Simulation summary

compound & symmetry & functional & formation energy [eV/atom] & experiment \\
\hline
Sb2 Se3 & Pnma, #62 & DFT (LDA) & -0.21 & formation enthalpy -127.6 kJ/mol (orthorhombic, 298 K) \\